Simulation summary

We ran r2SCAN ΔSCF on an In atom (neighbours O at 2.06, 2.10, 2.16, 2.16 and 2.31 Å; nearest metal In at 3.13 Å; 2.87 Å from the defect) at interstitial H (charge +1; as a hydroxyl; nearest metals In at 2.6 Å, In at 2.7 Å, In at 2.8 Å, In at 2.9 Å and In at 2.9 Å) in amorphous In2O3 (remark: not checked against measurements; a learned potential made the glass; without the cell's charged background, about 0.2 eV higher per unit of positive charge) and found that its ΔBE(In 3d) relative to the In mean in the defect-free film is 0.25 eV. When the aqueous cleavage of the Ge-Ge bond of Ge(OH)3-GeH3 (a cluster model of germanium) by water (helped by H3PO4) (3 further explicit waters, etchant at 1 mol/L, associative path) is calculated with PBE0-D3(BJ)/SMD//B3LYP-D4 (remark: this method missed its lab check), the ΔG(separated reactants → reactant complex) at 25 °C is 15.2 kJ mol⁻¹, the Gibbs energy change from the separated reactants to the first intermediate (adduct) at 25 °C is 48.0 kJ mol⁻¹, the Gibbs free energy ΔG at 25 °C of the second transition state, in which the Ge–O bond forms and hydrogen is transferred, referenced to infinitely separated reactants is 102.5 kJ mol⁻¹, the Gibbs free energy of the second intermediate (adduct) relative to the separated reactants at 25 °C is 99.9 kJ mol⁻¹, the G_rel of the 3rd TS (Ge-O bond-breaking step, T = 25 °C, zero at isolated reactants) is 123.3 kJ mol⁻¹ and the ΔG(INT3, adduct) vs. separated reactants at 25 °C is 54.9 kJ mol⁻¹. When the reaction AlH(N(CH3)3)* → AlH* + N(CH3)3* on Al-terminated NiAl(100) is calculated with harmonic transition-state theory on RPBE//rev-vdW-DF2 (remark: only an estimate, as no saddle converged), the decadic logarithm of the forward rate coefficient in s⁻¹ at 200 °C is 5.2, the decadic logarithm of the forward rate coefficient in s⁻¹ at 300 °C is 6.6, the decadic logarithm of the forward rate coefficient in s⁻¹ at 400 °C is 7.6 and the log₁₀(k_−1/s⁻¹), reverse step, per site with θ = 1 for each reacting adsorbate, T = 300 °C is 6.8. We ran PBE0-D3(BJ)//ωB97X-D3(BJ) on the gas-phase ligand exchange Ni(dmap)2 + AlH3 → NiH(dmap) + AlH2(dmap) (dmap: 1-dimethylamino-2-propoxide) (remark: not checked against measurements) and found that its ΔH_rxn at 298 K is -73.0 kJ mol⁻¹. We ran HSE on the Ge_Si–Si_N pair in β-Si₃N₄ (charge +2, spin 1/2, on the N site with 3 Si at a mean 1.74 Å, about Cs symmetry, nucleus: Ge with 5 N at 2.50 to 2.87 Å and 3 Si at 2.50 to 2.83 Å, part of the defect and with the most spin) (remark: the isotropic part lacks core polarization) and found that its ⁷³Ge principal hyperfine coupling constant of smallest magnitude is -19.3 MHz, its germanium-73 hyperfine tensor eigenvalue with the middle absolute value is 42.2 MHz and its principal component of A(⁷³Ge) with the largest absolute value is 43.4 MHz. When the SiCl₂OCH₃* → SiClOCH₃* + Cl* elementary reaction on Si-terminated ZrSi₂ ((021) facet, axes c < a < b) is calculated with harmonic transition-state theory on r2SCAN+rVV10//rev-vdW-DF2 (remark: the same calculation in rev-vdW-DF2 missed its lab check on barriers), the decadic logarithm of the forward rate coefficient in s⁻¹ at 200 °C is 1.9, the decadic logarithm of the forward rate coefficient in s⁻¹ at 300 °C is 3.8, the decadic logarithm of the forward rate coefficient in s⁻¹ at 400 °C is 5.1 and the log₁₀(k_−1/s⁻¹), reverse step, per site with θ = 1 for each reacting adsorbate, T = 300 °C is 0.0. We ran harmonic transition-state theory on r2SCAN+rVV10//rev-vdW-DF2 on Mo(CH₂CHCHCH₂)₃* → Mo(CH₂CHCHCH₂)₂(CH₂CHCCH₂)* + H* on Mo(110) precovered with 11.4 H/nm² (surface cell area 1.75 nm²) (remark: the same calculation in rev-vdW-DF2 missed its lab check on clean surfaces' barriers; may be too fast, as any rise to the separated fragments isn't counted) and found that its decadic logarithm of the forward rate coefficient in s⁻¹ at 200 °C is 7.7, its decadic logarithm of the forward rate coefficient in s⁻¹ at 300 °C is 8.6, its decadic logarithm of the forward rate coefficient in s⁻¹ at 400 °C is 9.3 and its log10 γ (reaction probability per gas-phase collision with the surface, no blocking by the layer, 300 °C) is 0.0. When the reaction AlH(Cp)* → AlH* + (Cp)* on Al-terminated Ni2Al3(10-11) is calculated with harmonic transition-state theory on optB88-vdW//rev-vdW-DF2 (remark: the same calculation in rev-vdW-DF2 missed its lab check on barriers), the decadic logarithm of the forward rate coefficient in s⁻¹ at 200 °C is 9.4, the decadic logarithm of the forward rate coefficient in s⁻¹ at 300 °C is 10.0, the decadic logarithm of the forward rate coefficient in s⁻¹ at 400 °C is 10.4 and the log₁₀(k_−1/s⁻¹), reverse step, per site with θ = 1 for each reacting adsorbate, T = 300 °C is 4.2. When nickel incorporated on the ruthenium sublattice at the Σ5 (210) symmetric tilt grain boundary about [001] in CsCl-type RuAl (GB solute coverage = 0.84 atoms nm⁻²) is calculated with GGA-PBEsol (remark: not checked against measurements; the solute's site lies off the boundary plane), the ΔE_seg, most stable site, referenced to the like site in bulk RuAl (negative for binding) is 0.05 eV. We ran HSE on the point defect Mn_B in B1 N1 [#216] (charge -1, spin 5/2, about Td symmetry, nucleus: N with 4 B at 1.54 to 1.57 Å, 3.99 Å from the atom with the most spin, mean of 12 alike) and found that its isotropic ¹⁴N hfcc is 0.88 MHz, its ¹⁴N dipolar HFCC A_dip (A∥ = A_iso + 2A_dip) is 0.15 MHz, its ¹⁴N quadrupole coupling constant e²qQ/h is -0.54 MHz, its asymmetry parameter of the electric-field-gradient (EFG) tensor is 0.02, its integrated spin magnetization in the atom's Voronoi volume is 0.007 electrons and its spin-up minus spin-down s occupation in the atom's PAW sphere is 0.001 electrons. We ran HSE06 on r2SCAN geometries on an O atom (bonded to 2 In and 2 Zn; 2.84 Å from the defect) at an O vacancy holding two H (charge +2; as one H on metal and a hydroxyl; the missing O was bonded to 2 In and 2 Zn; nearest metals In at 1.9 Å, Zn at 2.1 Å, Zn at 2.2 Å, Ga at 3.1 Å and In at 3.2 Å) in amorphous indium gallium zinc oxide with an atomic ratio of In:Ga:Zn = 1:1:4 (remark: such values missed their lab check; a learned potential made the glass) and found that its electric quadrupole coupling constant C_Q of the O-17 nucleus is 2.15 MHz. We ran G0W0@ωB97X-D3(BJ)//ωB97X-D3(BJ) on gaseous Ge(SiH3)3 (name: tris(silyl)germanium) (remark: not checked against measurements) and found that its E_B of occupied level 7 (numbered from the HOMO, degenerate levels grouped) is 15.5 eV, its E_B of occupied level 8 (numbered from the HOMO, degenerate levels grouped) is 17.9 eV and its E_B of occupied level 9 (numbered from the HOMO, degenerate levels grouped) is 18.9 eV.